Simulation summary

Within DFT (PBEsol), YSc2InN4 in Cm is found to have a conduction-band effective mass of 0.41 m0.